Calculated properties

the reaction CH3CHCH* → CH2CHCH* + H* on Al-terminated NiAl(100)
functional: harmonic transition-state theory on r2SCAN+rVV10//rev-vdW-DF2
remark: the same calculation in rev-vdW-DF2 missed its lab check on barriers
log10 of the rate constant of the forward reaction in s⁻¹ at 200 °C: 3.5
log10 of the rate constant of the forward reaction in s⁻¹ at 300 °C: 5.1
log10 of the rate constant of the forward reaction in s⁻¹ at 400 °C: 6.3
log₁₀(k_−1/s⁻¹), reverse step, per site with θ = 1 for each reacting adsorbate, T = 300 °C: 0.8

the reaction CH2NH* → CH2N* + H* on Al/Cu-terminated θ-CuAl2(101)
functional: harmonic transition-state theory on optB88-vdW//rev-vdW-DF2
remark: the same calculation in rev-vdW-DF2 missed its lab check on barriers
log10 of the rate constant of the forward reaction in s⁻¹ at 200 °C: 2.0
log10 of the rate constant of the forward reaction in s⁻¹ at 300 °C: 4.0
log10 of the rate constant of the forward reaction in s⁻¹ at 400 °C: 5.4
log₁₀(k_−1/s⁻¹), reverse step, per site with θ = 1 for each reacting adsorbate, T = 300 °C: 2.8
log₁₀ of the surface reaction probability per collision from the gas phase at 300 °C: -0.1

reaction Rh(acac)3* → Rh(CH3C(O)CHC(CH2)O)(acac)2* + H* on Rh(111) predosed with 11.4 Al per nm², 1.57 nm² cell, acac: acetylacetonate
functional: harmonic transition-state theory on r2SCAN+rVV10//rev-vdW-DF2
remark: the same calculation in rev-vdW-DF2 missed its lab check on clean surfaces' barriers; the surface itself rearranges; the layer has a lower arrangement that the search missed; the search may have missed a lower arrangement of the layer; the slab's lower magnetic state isn't used; may be too fast, as any rise to the separated fragments isn't counted
log10 of the rate constant of the forward reaction in s⁻¹ at 200 °C: 4.7
log10 of the rate constant of the forward reaction in s⁻¹ at 300 °C: 6.0
log10 of the rate constant of the forward reaction in s⁻¹ at 400 °C: 7.0

surface reaction HN(CH3)2_ads → N(CH3)2_ads + H_ads on CoSi2(110), Co/Si termination
functional: harmonic transition-state theory on optB88-vdW//rev-vdW-DF2
remark: the same calculation in rev-vdW-DF2 missed its lab check on barriers
log10 of the rate constant of the forward reaction in s⁻¹ at 200 °C: 4.1
log10 of the rate constant of the forward reaction in s⁻¹ at 300 °C: 5.7
log10 of the rate constant of the forward reaction in s⁻¹ at 400 °C: 6.9
log₁₀(k_−1/s⁻¹), reverse step, per site with θ = 1 for each reacting adsorbate, T = 300 °C: 3.2
log₁₀ of the surface reaction probability per collision from the gas phase at 300 °C: -1.0

CH3CN* → CH2CN* + H* on Al-precovered Al/Co-terminated CoAl(110) (14.3 Al/nm²), 0.91 nm² of surface per periodic cell
functional: harmonic transition-state theory on RPBE//rev-vdW-DF2
log10 of the rate constant of the forward reaction in s⁻¹ at 200 °C: 3.0
log10 of the rate constant of the forward reaction in s⁻¹ at 300 °C: 4.7
log10 of the rate constant of the forward reaction in s⁻¹ at 400 °C: 5.9
log₁₀(k_−1/s⁻¹), reverse step, per site with θ = 1 for each reacting adsorbate, T = 300 °C: -3.6
log₁₀ of the surface reaction probability per collision from the gas phase at 300 °C: -8.0

Pt(111): cyclo[CH2CH2CH2CH2CH2]* → cyclo[CH2CH2CH2CH2CH]* + H*
functional: harmonic transition-state theory on rev-vdW-DF2
remark: this method missed its lab check on barriers
log10 of the rate constant of the forward reaction in s⁻¹ at 200 °C: 6.7
log10 of the rate constant of the forward reaction in s⁻¹ at 300 °C: 7.8
log10 of the rate constant of the forward reaction in s⁻¹ at 400 °C: 8.6
log₁₀(k_−1/s⁻¹), reverse step, per site with θ = 1 for each reacting adsorbate, T = 300 °C: 6.1
log₁₀ of the surface reaction probability per collision from the gas phase at 300 °C: -2.6

CH3CH2I(a) → CH3CHI(a) + H(a) on the W(110) facet
functional: harmonic transition-state theory on optB88-vdW//rev-vdW-DF2
remark: the same calculation in rev-vdW-DF2 missed its lab check on barriers; the path may rise further; only an estimate, as no saddle converged; a reactant or product has no intact minimum; further bonds break past the saddle
log10 of the rate constant of the forward reaction in s⁻¹ at 200 °C: 10.7
log10 of the rate constant of the forward reaction in s⁻¹ at 300 °C: 10.9
log10 of the rate constant of the forward reaction in s⁻¹ at 400 °C: 11.0
log₁₀ of the surface reaction probability per collision from the gas phase at 300 °C: 0.0

MoCl4* → MoCl3* + Cl* on Mo(321) already carrying 7.2 × 10¹⁴ CO/cm², 1.11 nm² of surface per periodic cell
functional: harmonic transition-state theory on r2SCAN+rVV10//rev-vdW-DF2
remark: the same calculation in rev-vdW-DF2 missed its lab check on clean surfaces' barriers; the layer rearranges into a higher form than its reference, and a lower one may exist; only an estimate, as no saddle converged; may be too fast, as any rise to the separated fragments isn't counted; further bonds break past the saddle
log10 of the rate constant of the forward reaction in s⁻¹ at 200 °C: 4.3
log10 of the rate constant of the forward reaction in s⁻¹ at 300 °C: 5.8
log10 of the rate constant of the forward reaction in s⁻¹ at 400 °C: 6.8
log10 of the unblocked reaction probability per gas-surface encounter at 300 °C (no blocking by the layer): 0.0

CH3CH2I* → CH2CH2I* + H* on Ru(0001) already carrying 2.9 × 10¹⁴ CH2CHCH2/cm², 1.02 nm² of surface per periodic cell
functional: harmonic transition-state theory on optB88-vdW//rev-vdW-DF2
remark: the same calculation in rev-vdW-DF2 missed its lab check on clean surfaces' barriers
log10 of the rate constant of the forward reaction in s⁻¹ at 200 °C: 2.4
log10 of the rate constant of the forward reaction in s⁻¹ at 300 °C: 4.1
log10 of the rate constant of the forward reaction in s⁻¹ at 400 °C: 5.3

reaction NiCp(NO)* → Ni(cyclo[CCHCHCHCH])(NO)* + H* on Ni-terminated δ-Ni2Si(100) (axes b < a < c) precovered with 3.8 Cl per nm², 1.05 nm² of surface per periodic cell
functional: harmonic transition-state theory on optB88-vdW//rev-vdW-DF2
remark: the same calculation in rev-vdW-DF2 missed its lab check on clean surfaces' barriers; the layer rearranges into a higher form than its reference, and a lower one may exist; an adsorbate's ring lies on the surface, and has nearly left its metal; no saddle was found on the path; may be too fast, as any rise to the separated fragments isn't counted
log10 of the rate constant of the forward reaction in s⁻¹ at 200 °C: -1.6
log10 of the rate constant of the forward reaction in s⁻¹ at 300 °C: 1.1
log10 of the rate constant of the forward reaction in s⁻¹ at 400 °C: 3.0

elementary step Ir(CH2CCH2)* → CH2CCH2* + Ir* on an Si-terminated IrSi(011) slab (lattice setting b < a < c) carrying 16.5 preadsorbed Si per nm², 1.57 nm² of surface per periodic cell
functional: harmonic transition-state theory on optB88-vdW//rev-vdW-DF2
remark: the same calculation in rev-vdW-DF2 missed its lab check on clean surfaces' barriers; the surface itself rearranges; the barrier may be too low, as DFT didn't follow the whole path
log10 of the rate constant of the forward reaction in s⁻¹ at 200 °C: 5.3
log10 of the rate constant of the forward reaction in s⁻¹ at 300 °C: 6.9
log10 of the rate constant of the forward reaction in s⁻¹ at 400 °C: 8.0
log₁₀(k_−1/s⁻¹), reverse step, per site with θ = 1 for each reacting adsorbate, T = 300 °C: -8.3

the reaction HfCp(NH)Cl* → Hf(HCl)CpN* on Hf/N-terminated HfN(100)
functional: harmonic transition-state theory on optB88-vdW//rev-vdW-DF2
remark: the same calculation in rev-vdW-DF2 missed its lab check on barriers; probably too high; no saddle, and the path may rise further; a reactant or product has no intact minimum
log10 of the rate constant of the forward reaction in s⁻¹ at 200 °C: -24.0
log10 of the rate constant of the forward reaction in s⁻¹ at 300 °C: -17.3
log10 of the rate constant of the forward reaction in s⁻¹ at 400 °C: -12.6

the reaction SiH3N(CH3)2* → N(CH3)2* + SiH3* on Si-terminated NbSi2(10-12) precovered with 7.8 CH3 per nm², 1.53 nm² cell
functional: harmonic transition-state theory on r2SCAN+rVV10//rev-vdW-DF2
remark: the same calculation in rev-vdW-DF2 missed its lab check on clean surfaces' barriers; the surface itself rearranges; the saddle has no imaginary mode on a rigid slab; the layer rearranges into a higher form than its reference, and a lower one may exist; may include a further rebuilding of the surface; may be too fast, as any rise to the separated fragments isn't counted
log10 of the rate constant of the forward reaction in s⁻¹ at 200 °C: -6.4
log10 of the rate constant of the forward reaction in s⁻¹ at 300 °C: -3.7
log10 of the rate constant of the forward reaction in s⁻¹ at 400 °C: -1.8

Si2H6* → 2 SiH3* on I-precovered, Si-terminated Mo3Si(110) (5.9 I nm⁻²), 1.35 nm² of surface per periodic cell
functional: harmonic transition-state theory on r2SCAN+rVV10//rev-vdW-DF2
remark: the same calculation in rev-vdW-DF2 missed its lab check on clean surfaces' barriers; it may split as it lands; the layer rearranges into a higher form than its reference, and a lower one may exist
log10 of the rate constant of the forward reaction in s⁻¹ at 200 °C: -9.9
log10 of the rate constant of the forward reaction in s⁻¹ at 300 °C: -6.3
log10 of the rate constant of the forward reaction in s⁻¹ at 400 °C: -3.9

the reaction Ir(acac)3* → Ir(acac)2* + acac* on Ir(111) precovered with 3.7 CH3 per nm², 1.61 nm² cell, acac: acetylacetonate
functional: harmonic transition-state theory on optB88-vdW//rev-vdW-DF2
remark: the same calculation in rev-vdW-DF2 missed its lab check on clean surfaces' barriers; DFT didn't follow the whole path; may be too fast, as any rise to the separated fragments isn't counted
log10 of the rate constant of the forward reaction in s⁻¹ at 200 °C: -1.9
log10 of the rate constant of the forward reaction in s⁻¹ at 300 °C: 0.8
log10 of the rate constant of the forward reaction in s⁻¹ at 400 °C: 2.8

formation of CH3CH(CH3)O* and SiI* from SiIOCH(CH3)2* on (021)-oriented C49-TiSi2 with silicon termination (axis convention a < c < b)
functional: harmonic transition-state theory on optB88-vdW//rev-vdW-DF2
remark: the same calculation in rev-vdW-DF2 missed its lab check on barriers
log10 of the rate constant of the forward reaction in s⁻¹ at 200 °C: 8.2
log10 of the rate constant of the forward reaction in s⁻¹ at 300 °C: 8.9
log10 of the rate constant of the forward reaction in s⁻¹ at 400 °C: 9.4
log₁₀(k_−1/s⁻¹), reverse step, per site with θ = 1 for each reacting adsorbate, T = 300 °C: 3.6

cyclo[CCCHCHCH](ads) → CHCHCHCC(ads) on the Al-terminated (10-11) surface of Ni2Al3
functional: harmonic transition-state theory on RPBE//rev-vdW-DF2
log10 of the rate constant of the forward reaction in s⁻¹ at 200 °C: -8.4
log10 of the rate constant of the forward reaction in s⁻¹ at 300 °C: -4.6
log10 of the rate constant of the forward reaction in s⁻¹ at 400 °C: -1.9
log₁₀ of the backward rate constant k_b (s⁻¹) at 300 °C: 0.6

the reaction Cu(acac)2* → Cu(acac)* + acac* on Al/Cu-terminated η2-CuAl(001) (axes b < c < a), acac: acetylacetonate
functional: harmonic transition-state theory on rev-vdW-DF2
remark: this method missed its lab check on barriers; it probably has a faster way to split
log10 of the rate constant of the forward reaction in s⁻¹ at 200 °C: 9.5
log10 of the rate constant of the forward reaction in s⁻¹ at 300 °C: 10.1
log10 of the rate constant of the forward reaction in s⁻¹ at 400 °C: 10.6
log₁₀(k_−1/s⁻¹), reverse step, per site with θ = 1 for each reacting adsorbate, T = 300 °C: 2.1
log₁₀ of the surface reaction probability per collision from the gas phase at 300 °C: 0.0

surface reaction Al(C2H5)2_ads → Al(C2H5)_ads + C2H5_ads at the Al/Ru-terminated (110) surface of RuAl
functional: harmonic transition-state theory on RPBE//rev-vdW-DF2
log10 of the rate constant of the forward reaction in s⁻¹ at 200 °C: 12.0
log10 of the rate constant of the forward reaction in s⁻¹ at 300 °C: 12.1
log10 of the rate constant of the forward reaction in s⁻¹ at 400 °C: 12.1
log₁₀(k_−1/s⁻¹), reverse step, per site with θ = 1 for each reacting adsorbate, T = 300 °C: 10.0

SiCl3N(CH3)2* → SiCl2N(CH3)2* + Cl* on the Ni/Si-terminated NiSi(010) surface (lattice parameters b < a < c)
functional: harmonic transition-state theory on r2SCAN+rVV10//rev-vdW-DF2
remark: the same calculation in rev-vdW-DF2 missed its lab check on barriers
log10 of the rate constant of the forward reaction in s⁻¹ at 200 °C: 10.4
log10 of the rate constant of the forward reaction in s⁻¹ at 300 °C: 10.5
log10 of the rate constant of the forward reaction in s⁻¹ at 400 °C: 10.6
log₁₀(k_−1/s⁻¹), reverse step, per site with θ = 1 for each reacting adsorbate, T = 300 °C: -2.6
log₁₀ of the surface reaction probability per collision from the gas phase at 300 °C: -0.6

the reaction ZrCp2Cl2* + Al(CH3)3* → ZrCp2Cl* + Al(CH3)3Cl* on Al-terminated D023-ZrAl3(110)
functional: harmonic transition-state theory on optB88-vdW//rev-vdW-DF2
remark: the same calculation in rev-vdW-DF2 missed its lab check on barriers; the path may rise further; only an estimate, as no saddle converged
200 °C forward rate constant per site at unit coverages, log10(k/s⁻¹): 9.3
300 °C forward rate constant per site at unit coverages, log10(k/s⁻¹): 10.1
400 °C forward rate constant per site at unit coverages, log10(k/s⁻¹): 10.6
log₁₀(k_−1/s⁻¹), reverse step, per site with θ = 1 for each reacting adsorbate, T = 300 °C: 9.4

the reaction MoF5* → MoF4* + F* on Si-terminated tetragonal MoSi2(112) precovered with 16.9 Si per nm², 1.24 nm² cell
functional: harmonic transition-state theory on rev-vdW-DF2
remark: this method missed its lab check on clean surfaces' barriers; the surface itself rearranges; the layer rearranges into a lower form than its reference; an adsorbed state may be short-lived; a ligand has nearly left the adsorbed molecule; the layer has a lower arrangement that the search missed; counts from the reactant's rearranged layer; no saddle, as the path falls straight to the products; may be too fast, as any rise to the separated fragments isn't counted
log10 of the rate constant of the forward reaction in s⁻¹ at 200 °C: 12.2
log10 of the rate constant of the forward reaction in s⁻¹ at 300 °C: 12.2
log10 of the rate constant of the forward reaction in s⁻¹ at 400 °C: 12.2

TaF5* + H* → TaF4* + HF* on TaSi2(10-12) (Si termination, precovered with 13.8 H per nm²), 1.53 nm² of surface per periodic cell
functional: harmonic transition-state theory on RPBE//rev-vdW-DF2
remark: the surface itself rearranges; the barrier may be too high, as the path starts above the reactants' lowest state; the layer rearranges into a higher form than its reference, and a lower one may exist; the barrier may be too low, as DFT didn't follow the whole path; DFT didn't follow the whole path; may be too fast, as any rise to the separated fragments isn't counted
200 °C forward rate constant per site at unit coverages, log10(k/s⁻¹): -13.5
300 °C forward rate constant per site at unit coverages, log10(k/s⁻¹): -8.9
400 °C forward rate constant per site at unit coverages, log10(k/s⁻¹): -5.6

CH3CH(CH2)CH3 transfer from Al(CH3CH(CH2)CH3)3F* to the Al/Ir-terminated IrAl(110) surface to give Al(CH3CH(CH2)CH3)2F* and CH3CH(CH2)CH3*
functional: harmonic transition-state theory on rev-vdW-DF2
remark: this method missed its lab check on barriers; a bond is so stretched that an adsorbate may be little more than its pieces; the path may not begin at the reactant's pose; DFT didn't follow the whole path
log10 of the rate constant of the forward reaction in s⁻¹ at 300 °C: 6.7
log10 of the rate constant of the forward reaction in s⁻¹ at 400 °C: 7.5
log₁₀(k_−1/s⁻¹), reverse step, per site with θ = 1 for each reacting adsorbate, T = 300 °C: -3.7

elementary step H2O(ads) + I(ads) → HI(ads) + OH(ads) on the Si-terminated (110) surface of Mo5Si3
functional: harmonic transition-state theory on rev-vdW-DF2
remark: this method missed its lab check on barriers
200 °C forward rate constant per site at unit coverages, log10(k/s⁻¹): 2.0
300 °C forward rate constant per site at unit coverages, log10(k/s⁻¹): 3.8
400 °C forward rate constant per site at unit coverages, log10(k/s⁻¹): 5.1
log₁₀(k_−1/s⁻¹), reverse step, per site with θ = 1 for each reacting adsorbate, T = 300 °C: 11.7

dissociation of adsorbed SiH2I2 into adsorbed SiHI2 and H on Co/Si-terminated CoSi(100) with 8.5 preadsorbed Cl atoms per nm², 1.17 nm² of surface per periodic cell
functional: harmonic transition-state theory on RPBE//rev-vdW-DF2
remark: the surface itself rearranges; it may split as it lands; the layer rearranges into a higher form than its reference, and a lower one may exist; the reactant is unbound in this method, so this means little
log10 of the rate constant of the forward reaction in s⁻¹ at 200 °C: -20.7
log10 of the rate constant of the forward reaction in s⁻¹ at 300 °C: -14.9
log10 of the rate constant of the forward reaction in s⁻¹ at 400 °C: -10.9